Within r²SCAN+SOC, PbSn2Ca3Se6 [C2/m, monoclinic] is found to have a ΔH_mix relative to CaPbSe2 (P4/mmm) and CaSnSe2 (P4/mmm) of -0.371 meV atom⁻¹.